At the PBEsol level, Mg7Zn (P3m1) shows an electronic density of states near the Fermi level (within about 0.4 eV) of 0.362 states/eV per atom.
According to PBEsol+DMFT, delafossite PdCoO2 (R-3m, rhombohedral) has a maximum long-time d-shell magnetic moment in the paramagnetic phase of 0.089 μ_B and a maximum instantaneous local moment of a d shell of 1.030 μ_B.
At the HSE06 level, V12Mo2SiGe (Fm-3) (remark: doubtful: it includes the strain energy of another functional's geometry) shows a heat of formation of -0.2 eV per atom.
According to r2SCAN, the point defect Ge_V in L12 VCo3 (1-in-8 replacement) has a unit-cell edge length a of 3.478 Å, an average distance from the impurity site to the 12 nearest atoms of 2.479 Å and a per-atom volume change ΔV/V0 of 0.219 %.
According to r²SCAN+SOC, the point defect Sb_Ge in YRu2Ge2 (I4/mmm, tetragonal) (1-in-10 replacement) has an electronic density of states near the Fermi level (within about 0.4 eV) of 0.478 states/eV per atom.
According to r2SCAN, the (0 1 0) surface plane of MgSnZn2O4 (Cm, monoclinic) (slab thickness = 8.4 Å) (remark: doubtful: the cells may differ in a second way, such as a distortion that only some of them made, so their differences needn't come from the stated change) has an ionization potential (IP) of 4.3 eV.
According to HSE06, the point defect In_Al⁰ (site 3 of 5) in InAl5P3As3 (P3m1, trigonal) (36-atom simulation cell, with respect to the elemental phases) (remark: doubtful: it includes the strain energy of another functional's geometry) has a formation energy of 1.2 eV.
At the SCAN+rVV10 level, the point defect V_Hf⁰ (site 2 of 4) in a sheet of ordered HfS1.75Se0.25 (36-atom supercell) (remark: doubtful: the moment doesn't fit the electron count, so bands are partly filled on this k-mesh) shows a net magnetic moment of the simulation cell (spin only) of 1 μ_B and a maximum site-projected spin moment of 0.399 μ_B.
According to HSE06, the (1 1 1) surface plane of Y6Al2O (Fm-3m, cubic) (slab thickness = 16.4 Å) has a calculated bandgap of 0.0 eV.
According to HSE06, K2NiO2 (I4/mmm, tetragonal) has a calculated bandgap of 3.6 eV.
At the r2SCAN level, the (1 1 0) surface plane of NbMo (Fd-3m, cubic) (slab thickness = 9.0 Å) shows a mean NN distance of 2.682 Å, a slab thickness d between the centres of the outermost atoms of 6.846 Å and a smallest interatomic separation of 2.642 Å.
At the PBEsol+DMFT level, Mg6MnO8 (Fm-3m, cubic) shows a maximum long-time d-shell magnetic moment in the paramagnetic phase of 2.982 μ_B and a maximum instantaneous local moment of a d shell of 3.181 μ_B.